Calculated properties

GGA-PBE gives Ge3CSi12 (space group R3) a near-Fermi-level density of states (DOS, window half-width ≈ 0.4 eV) of 0.184 states/eV per atom and a mixing energy relative to GeSi3 and CSi3 in the R-3 structure of 49.55 meV/atom.
GGA-PBEsol gives the point defect Nb_W in W-Cu compound WCu5 (space group P6322) (25% Nb) a near-Fermi-level density of states (DOS, window half-width ≈ 0.4 eV) of 0.640 states/eV per atom.
rev-vdW-DF2 gives the point defect Al_Pb in Cu3Au-type Pt3Pb (1 in 8) (remark: doubtful) a near-Fermi-level density of states (DOS, window half-width ≈ 0.4 eV) of 0.376 states/eV per atom.
PBE+D3 gives Zn substituting for Sb in AgSbI4 (space group P3m1) (1 in 4) (remark: doubtful: the average over energy may be far from the value at the Fermi level itself, and can even change the other way) a near-Fermi-level density of states (DOS, window half-width ≈ 0.4 eV) of 0.482 states/eV per atom.
optB86b-vdW predicts that the Ni-Cu-Al compound NiCuAl2 (space group Cm) has a near-Fermi-level density of states (DOS, window half-width ≈ 0.4 eV) of 0.261 states/eV per atom.
r2SCAN+D3(BJ) predicts that ReMoP2I2 (space group Pmc21) has a near-Fermi-level density of states (DOS, window half-width ≈ 0.4 eV) of 0.491 states/eV per atom.
DFT-LDA gives SnGeSe4 (space group C2/m) (remark: doubtful) a near-Fermi-level density of states (DOS, window half-width ≈ 0.4 eV) of 0.255 states/eV per atom.
r²SCAN predicts that B substituting for C (site 2 of 2) in HfTa2C3 (space group Immm) (16.7% B) has a near-Fermi-level density of states (DOS, window half-width ≈ 0.4 eV) of 0.254 states/eV per atom.
rVV10 predicts that the point defect Cu_Au (next to 6 Ga and 3 Zn) in Au-Zn-Ga compound AuZnGa (space group P31m) (1 in 9) has a near-Fermi-level density of states (DOS, window half-width ≈ 0.4 eV) of 0.288 states/eV per atom.
optB88-vdW predicts that the point defect V_H[0] in cubic LuH2 (24-atom cell) has a near-Fermi-level density of states (DOS, window half-width ≈ 0.4 eV) of 0.242 states/eV per atom.
GGA-PBE gives a neutral Cu vacancy (site 2 of 4) in Cu6AlSn (space group Pmm2) (32-atom cell) a near-Fermi-level density of states (DOS, window half-width ≈ 0.4 eV) of 0.297 states/eV per atom.
GGA-PBE predicts that the point defect V_Li[0] in Li-Rh-Pt-Ga compound Li2RhPtGa4 (space group R-3m) (32-atom cell) has a near-Fermi-level density of states (DOS, window half-width ≈ 0.4 eV) of 0.355 states/eV per atom.
DFT-LDA gives MoSiC2 (space group R3m) a near-Fermi-level density of states (DOS, window half-width ≈ 0.4 eV) of 0.473 states/eV per atom.
GGA-PBEsol predicts that Ge5Sn (space group I-4m2) (remark: doubtful) has a near-Fermi-level density of states (DOS, window half-width ≈ 0.4 eV) of 0.080 states/eV per atom.
r²SCAN gives the Li-Au-Ga compound Li2AuGa (space group F-43m) a near-Fermi-level density of states (DOS, window half-width ≈ 0.4 eV) of 0.290 states/eV per atom.
DFT-LDA gives W5Mo3 (space group C2/m) a near-Fermi-level density of states (DOS, window half-width ≈ 0.4 eV) of 0.545 states/eV per atom.